DFT results

According to HSE06 ΔSCF on r²SCAN+rVV10 geometries, a surface Hf atom (bonded to 6 O, and to O of the adsorbate; 1.2 Å below the adsorbate-free surface's top heavy atom) beside reacted tBuOH (split into C4H9O (on Hf) and H (on O)) on clean (-111)-oriented monoclinic HfO2 surface (adsorbate coverage of 0.76 per nm²) (remark: its lab check passed, but had no case like this; its calibration, in a metal, may not carry over; other products may be lower; less sure for a transition metal in a compound) has a Hf 4f7/2 BE (vs. E_vac of the adsorbate-free surface, one-point calibration to experiment) of 21.16 eV.

According to DD-RSH-CAM, Pd on the Zn site in ordered Mg0.5Zn0.5Se (space group P-4m2, no. 115) (chemically ordered alloy) (remark: less sure for a partly filled d or f shell; a charge may not be stable) has a transition level ε(−1/−2) measured from the VBM of 3.65 eV and a transition level ε(−1/−2) measured down from the CBM of 0.10 eV.

According to TASK on r²SCAN+rVV10 geometries, hexagonal MoTe2 (2H, P63/mmc) with 6.25% F occupancy of the Te site (1.6×10²¹ F atoms/cm³) (bulk, neutral dopants in a periodic supercell, pristine r2SCAN+rVV10 lattice constants, 3m site symmetry, SOC neglected) (remark: not checked against measurements; another form is close in energy, and other methods may prefer it) has a calculated mean height above the valence band edge of the minority-spin impurity band in the forbidden gap of 0.93 eV, a calculated E_min − E_V for the minority-spin impurity band in the band gap of 0.55 eV, a calculated highest energy of the dopant-induced gap band in the minority spin channel with respect to the VBM of 1.57 eV, a band filling of the minority-spin impurity states in the gap of 2 %, an in-gap IB weight on F (minority spin, ↓) of 1 % and a degree of localisation of the minority-spin in-gap impurity band on the atoms neighbouring F of 62 %.

According to DD-PBE0 on HSE06 geometries, substitutional Na in diamond (C) (charge -2, spin 1/2, about C3v symmetry, nucleus: Na with 12 C at 1.86 to 2.57 Å, part of the defect, 1.86 Å from the atom with the most spin) (remark: the isotropic part lacks core polarization) has a ²³Na isotropic hyperfine coupling constant of -16.7 MHz and a ²³Na axial hyperfine parameter b (with A∥ = a + 2b) of 38.1 MHz.

According to HSE06, a defect pair of Zn on the Al site and Zn on the Al site in sapphire (Al2O3) (charge +1, spin 3/2, about C1 symmetry, nucleus: Al with 6 O at 1.83 to 1.98 Å, 1.95 Å from the atom with the most spin) (remark: the ground state is unsure; the isotropic part lacks core polarization) has a smallest-magnitude principal component of A(²⁷Al) of -8.43 MHz, an intermediate-magnitude principal component of A(²⁷Al) of -8.63 MHz and a largest-magnitude principal component of A(²⁷Al) of -9.00 MHz.

At the r2SCAN level, vacancy-mediated Ga diffusion in TaN (space group P-62m, no. 189) (Ta-substitutional, in a pair with V_Ta, rich limits at Δμ_i = 0 or zero vacancy formation energy, whichever is reached first, without other compounds) (remark: this method missed its lab check; may not be converged with the cell's size; diffusion in real samples may be far faster) shows a diffusion activation energy at the equilibrium vacancy concentration under Ta-rich conditions of 7.32 eV and a diffusion activation energy at the equilibrium vacancy concentration under N-rich conditions of 4.62 eV.

According to PBEsol on HSE06 geometries, W on Hf's site in HfZrO4 (space group Pc) (polar orthorhombic phase, Hf and Zr in alternate (001) planes, charge -1, spin 3/2, about C1 symmetry, nucleus: O with 2 Zr at 2.01 to 2.14 Å and 1 W at 2.06 Å, 2.06 Å from the atom with the most spin) has a ¹⁷O hyperfine coupling (A_xx + A_yy + A_zz)/3 of -1.05 MHz, an A_dip(¹⁷O) (A∥ = A_iso + 2A_dip) of 1.85 MHz and a net unpaired spin inside the atomic Voronoi polyhedron of 0.115 electrons.

At the r²SCAN+rVV10 level, AlMe2(OiPr) adsorbed on Si(100)-(2×1), with one NH2 and one H on each dimer, and every NH2 on the same side of the row (undissociated, 0.85 molecules/nm²) shows a slab deformation energy of 0.23 eV, a deformation energy of the adsorbate of 0.57 eV, an interaction energy of the strained adsorbate and surface in the distortion/interaction analysis of -2.37 eV and a nonlocal correlation contribution to the adsorption energy (dispersion) of -0.40 eV.

According to HSE06, a defect pair of a Zn vacancy defect and Al on the Zn site in sphalerite ZnSe (lowest-energy configuration for each charge state) (remark: not checked against measurements) has a ΔV_rel (q = -1, E_F = E_V) of -11.9 Å^3, a relaxation volume of the defect with charge -1, electron chemical potential at the CBM of -23.5 Å^3, a minimum dE_f/dε over defect orientations for biaxial tensile strain in the (001) plane, q = -1, E_F at the VBM of 33 meV/%, an upper bound over defect orientations of the formation energy change per unit tensile biaxial strain in the (001) plane, charge -1, Fermi level at VBM of 42 meV/%, a minimum ∂E_form/∂ε over orientations, uniaxial tension along [110] with lateral relaxation, charge state -1, Fermi level at E_v of 13 meV/% and a max. dE_f/dε over orientations (uniaxial stress ∥ [110], tensile ε > 0, q = -1, E_F = E_VBM) of 21 meV/%.

At the r2SCAN level, Li on the Ta site in rock-salt TaC (space group Fm-3m, no. 225) (remark: not checked against measurements) shows an elastic dipole P, with P_ij = P δ_ij (positive for expansion of the host) of -3.7 eV.

At the r2SCAN level, K on the B site in cubic BAs (space group F-43m, no. 216) (remark: this charge state isn't settled) shows a QTAIM charge of the K atom with the defect in the +2 charge state of 0.65 e and a QTAIM charge of the K atom with the defect in the +1 charge state of 0.60 e.

At the LAK on r²SCAN geometries level, a Zn atom (bonded to 4 O; 3.56 Å from the defect) at interstitial H (charge -1; as H on metal; nearest metals Zn at 1.6 Å, Zn at 1.6 Å, Ga at 3.0 Å, Zn at 3.5 Å and Zn at 3.6 Å) in a-GaZnO (Ga:Zn = 1:2) (remark: such values missed their lab check; a learned potential made the glass; usually not the lowest form at this charge; includes a lasting rearrangement of the glass) shows a ⁶⁷Zn C_Q of 18.5 MHz.

According to PBEsol on rescaled r²SCAN geometries, C in an interstitial position in PtAl2 (space group Fm-3m, no. 225) (another low-lying site, C displaces Pt and occupies its site, adjacent to 6 Al (host Pt off the lattice sites), 0.60 Å from the nearest ideal Pt site) (remark: not checked against measurements; the lowest interstitial has a host atom off its site, which may take a high barrier to reach) has a relative energy above the r2SCAN lowest-energy site, where C has 5 Al nearest neighbors and host Pt atoms are relaxed off their lattice sites, no ZPE of -0.03 eV.

At the LDA on r²SCAN+rVV10 geometries level, a free-standing (111) film of 6 cation layers cut from polar orthorhombic (Pca21) Hf0.5Zr0.5O2 (polar axis c, Hf and Zr in alternate planes, with 1 × (OH⁻ added on the positive face and H⁺ added on the negative face), doped with 1 La for Hf and 1 interstitial H per 45 Å² cell, dopants in the outermost cation layer at the polarization's negative face) (remark: not checked against measurements) shows a solution energy E_sol referenced to h-La2O3, H2O and m-HfO2 of -2.080 eV per La.

According to LDA, (Y, H)-codoped HfO2 in the antipolar Pbca structure (3.12% cation and 1.56% anion substitution, respectively) (σ = 0, single SQS configuration, Hf31YO63H) (remark: not checked against measurements) has a shortest axis of the pseudocubic unit cell of 4.957 Å, an intermediate axis length of the pseudocubic unit cell of 5.011 Å and a maximum pseudocubic lattice parameter of 5.180 Å.

At the DD-PBE0 on HSE06 geometries level, Pd on the Al site in wurtzite AlN (space group P6_3mc, no. 186) (charge -1, spin 1, about Cs symmetry, nucleus: N with 4 Al at 1.90 to 1.91 Å, 3.04 Å from the atom with the most spin) shows a ¹⁴N Fermi contact hyperfine constant of 4.25 MHz, an axial part b of the ¹⁴N hyperfine interaction (A∥ = a_iso + 2b) of 0.81 MHz, an e²Qq/h (¹⁴N) of 0.15 MHz and a net unpaired spin inside the atomic Voronoi polyhedron of 0.032 electrons.